Calculated properties

| compound | case | theory | remark | energy of reaction for the conversion [eV] |
|---|---|---|---|---|
| clean CoO(100) surface | reaction Co* + TiCl4(g) → [1 Ti in Co's place, with 2 Cl adsorbed]* + CoCl2(g) at a top Co atom (originally bonded to 5 O), 1.42 nm² supercell | HSE06-D3(BJ)//r²SCAN+rVV10 | not checked against measurements; a structure isn't fully relaxed | -1.35 |
| bare wurtzite ZnO(10-10) | reaction Zn* + BF3(g) → [1 B in Zn's place, with 1 F adsorbed]* + ZnF2(g) at a top Zn atom (originally bonded to 3 O), 1.34 nm² cell | RPBE//r²SCAN+rVV10 | not checked against measurements | 0.30 |
| pristine bixbyite Y2O3(111) surface | reaction Y* + HfCl4(g) → [1 Hf in Y's place, with 1 Cl adsorbed]* + YCl3(g) at a top Y atom (originally bonded to 5 O), 1.94 nm² supercell | r²SCAN+rVV10 | not checked against measurements | -2.01 |
| amorphous SiO2 at a free-OH density of 1.4 nm⁻² | reaction Si* + HfCl4(g) → [1 Hf in Si's place]* + SiCl4(g) at a top Si atom (originally bonded to 4 O), 1.45 nm² supercell | HSE06-D3(BJ)//r²SCAN+rVV10 | not checked against measurements; one patch of a glass that a learned potential made; the site is in a strained three-membered ring; the surface is metastable, as it has a lower form | 0.74 |
| clean α-Al2O3(0001) | reaction Al* + TaCl5(g) → [1 Ta in Al's place, with 2 Cl adsorbed]* + AlCl3(g) at a top Al atom (originally bonded to 3 O), 1.37 nm² supercell | RPBE//r²SCAN+rVV10 | not checked against measurements | -2.12 |
| clean NiO(100) surface | reaction Ni* + WCl6(g) → [1 W in Ni's place, with 4 Cl adsorbed]* + NiCl2(g) at a top Ni atom (originally bonded to 5 O), 1.38 nm² supercell | rev-vdW-DF2//r²SCAN+rVV10 | not checked against measurements; another spin state is close in energy | -2.74 |
| clean (-111) facet of m-HfO2 | reaction Hf* + SnCl4(g) → [1 Sn in Hf's place]* + HfCl4(g) at a top Hf atom (originally bonded to 6 O), 1.31 nm² supercell | rev-vdW-DF2//r²SCAN+rVV10 | not checked against measurements | 1.75 |
| bare anatase TiO2 (101) slab | reaction Ti* + 2 Al(CH3)3(g) → [2 Al in Ti's place, with 2 CH3 adsorbed]* + Ti(CH3)4(g) at a top Ti atom (originally bonded to 5 O), 1.55 nm² supercell | rev-vdW-DF2//r²SCAN+rVV10 | not checked against measurements; a state may be metastable | -0.97 |
| bare MgO(100) | reaction Mg* + NbF5(g) → [1 Nb in Mg's place, with 3 F adsorbed]* + MgF2(g) at a top Mg atom (originally bonded to 5 O), 1.41 nm² cell | HSE06-D3(BJ)//r²SCAN+rVV10 | not checked against measurements | 0.09 |
| bare rutile SnO2(110) | reaction Sn* + NbCl5(g) → [1 Nb in Sn's place, with 1 Cl adsorbed]* + SnCl4(g) at a top Sn atom (originally bonded to 5 O), 1.29 nm² cell | r²SCAN+rVV10 | not checked against measurements; sensitive to the slab's thickness | -1.95 |
| pristine bixbyite In2O3(111) surface | reaction In* + NbF5(g) → [1 Nb in In's place, with 2 F adsorbed]* + InF3(g) at a top In atom (originally bonded to 5 O), 1.78 nm² supercell | RPBE//r²SCAN+rVV10 | not checked against measurements | 0.46 |
| clean (-111) facet of m-ZrO2 | reaction Zr* + 2 BBr3(g) → [2 B in Zr's place, with 2 Br adsorbed]* + ZrBr4(g) at a top Zr atom (originally bonded to 6 O), 1.33 nm² supercell | rev-vdW-DF2//r²SCAN+rVV10 | not checked against measurements | -5.16 |
| clean Cr2O3(01-12) surface | reaction Cr* + SiCl4(g) → [1 Si in Cr's place, with 1 Cl adsorbed]* + CrCl3(g) at a top Cr atom (originally bonded to 5 O), 1.32 nm² supercell | RPBE//r²SCAN+rVV10 | not checked against measurements | 0.32 |
| clean Cu2O(111) surface | reaction Cu* + SiCl4(g) → [1 Si in Cu's place, with 3 Cl adsorbed]* + CuCl(g) at a top Cu atom (originally bonded to 1 O), 1.24 nm² supercell | r²SCAN+rVV10 | not checked against measurements | -2.78 |